DFT results

silicon, Pt-Te pair (Pt_Si–Te_Si), lowest formation energy configuration for each q; DFT (r2SCAN); relaxation volume (charge state +1, electron reservoir at the VBM): 11.9 Å³; Ω_rel for q = +1 with E_F at the conduction-band minimum: 9.1 Å³; min. slope of formation energy vs. (001) biaxial tensile strain across orientational variants of the defect, q = +1, E_F = VBM: -137 meV/%; upper bound over defect orientations of the formation energy change per unit tensile biaxial strain in the (001) plane, charge +1, Fermi level at VBM: -68 meV/%; strain derivative of the defect formation energy for uniaxial stress along [110] (tensile strain positive), charge state +1, E_F at the VBM, minimum over defect orientations: -88 meV/%; max. dE_f/dε over orientations (uniaxial stress ∥ [110], tensile ε > 0, q = +1, E_F = E_VBM): 24 meV/%
tetragonal germania, Pd at an interstitial site (Pd_i); DD-RSH-CAM (remark: a lower state may be missing; less sure for a partly filled d or f shell; the host's gap may be too wide; this method missed its lab check); donor level (1+/0) above E_v: 4.35 eV; donor level (1+/0) below E_c: 0.84 eV
an interstitial O2 molecule in amorphous In-Ga-Zn oxide (In:Ga:Zn = 1:4:1), mean over sites beside voids; DD-PBE0 (remark: a learned potential made the glass; not checked against measurements; it may sooner change its charge at most sites; a lower hop is often missed; one hop doesn't show how mobile it is); lowest barrier for an elementary O2 migration step at charge 0: 2.28 eV
glassy ZnSnO3, one Ne atom; PBE0-D3(BJ) on r²SCAN+rVV10 geometries (remark: not checked against measurements; a learned potential made the glass; in some cells the energy may include a settling of the glass, or a lower site may be missing, or the gas only turns or shifts at the saddle); migration barrier from the lowest-energy site to the highest saddle point on the most favorable path through the glass, median across 3 simulation cells: 1.70 eV
clean monoclinic HfO2(-111) slab, S atom (in F3S; bonded to 3 F, and to O of the surface) of reacted SF4 (split into F3S (on Hf and O) and F (on Hf)), coverage 0.76 × 10¹⁴ cm⁻²; HSE06 ΔSCF on r²SCAN+rVV10 geometries (remark: its lab check passed, but had no case like this; other products may be lower; less sure, as electrons probably drifted into a level that the hole pulls down); binding energy E_b of the sulfur 2p3/2 level with respect to the vacuum level of the surface without adsorbates (calibrated to one measured line): 175.11 eV
vanadium mononitride in #187, Ge in solid solution, chemical-potential range limited by precipitation of the pure elements or by vacancies forming spontaneously, without other compounds as competing phases; optB86b-vdW on r²SCAN geometries (remark: the same calculation in r2SCAN missed its lab check; this route is in doubt); activation energy for V-vacancy-mediated diffusion at equilibrium under V-rich conditions, referenced to the most stable site: 7.59 eV; activation energy for N-vacancy-mediated diffusion at equilibrium under V-rich conditions, referenced to the most stable site: 4.25 eV; activation energy for V-vacancy-mediated diffusion at equilibrium under N-rich conditions, referenced to the most stable site: 4.23 eV; activation energy for N-vacancy-mediated diffusion at equilibrium under N-rich conditions, referenced to the most stable site: 11.84 eV
Si-site P complexed with H in the vicinity of the interface between SiO2 and basal-plane 4H-SiC, 3.2 Å deep in 4H-SiC, interface 1, Si-face (0001) 4H-SiC/SiO2; hybrid DFT (HSE06) (remark: one site in one model; the passivant doesn't stay bonded at the defect; this method missed its lab check); E_t − E_v (+2/0), 4H-SiC: 1.33 eV
phosphorus adatom on rhenium (0001); RPBE (remark: not checked against measurements); adatom adsorption energy, E_ads = E(slab+atom) − E(slab) − E(atom): -4.823 eV